Within DFT-r2SCAN, Co on Hf's site in monoclinic HfO2 (space group P21/c) (in its lowest form at each charge) (remark: the supercell may bias an open shell's anisotropy; not checked against measurements) is found to have a minimum principal component of the elastic dipole tensor, charge state -1, Fermi level at the valence band maximum (positive for expansion) of -6.6 eV, a middle principal elastic dipole moment at charge -1, Fermi level at VBM (sign convention: positive expands the crystal) of -1.8 eV and a largest principal value of the elastic dipole tensor in charge state -1 with the Fermi level at the VBM (positive for lattice expansion) of -0.6 eV.
Within DFT-HSE06, interstitial W in 4H-SiC (space group P63mc) (in the lowest form on its migration path) (remark: a rival form or path lies close; not checked against measurements) is found to have a lowest eigenvalue of the elastic dipole tensor in charge state 0 (positive for lattice expansion) of 6.8 eV, a P2 (q = 0), elastic dipole tensor eigenvalue with P1 ≤ P2 ≤ P3 (positive for expansion) of 28.8 eV and an elastic dipole tensor, max. principal value (q = 0, > 0 for expansion) of 28.8 eV.
Within DFT-r2SCAN, N on O's site next to a vacancy of O in θ-Al2O3 (space group C2/m) (in its lowest form at each charge) (remark: not checked against measurements) is found to have a minimum principal component of the elastic dipole tensor, charge state +1, Fermi level at the valence band maximum (positive for expansion) of 1.2 eV, a middle principal elastic dipole moment at charge +1, Fermi level at VBM (sign convention: positive expands the crystal) of 3.5 eV and a largest principal value of the elastic dipole tensor in charge state +1 with the Fermi level at the VBM (positive for lattice expansion) of 9.1 eV.
Within DFT-r2SCAN, the B_Ga–F_N center in GaN (lowest-energy configuration for each charge state) (remark: not checked against measurements) is found to have a minimum principal component of the elastic dipole tensor, charge state +2, Fermi level at the valence band maximum (positive for expansion) of -13.2 eV, a middle principal elastic dipole moment at charge +2, Fermi level at VBM (sign convention: positive expands the crystal) of -6.2 eV and a largest principal value of the elastic dipole tensor in charge state +2 with the Fermi level at the VBM (positive for lattice expansion) of 5.8 eV.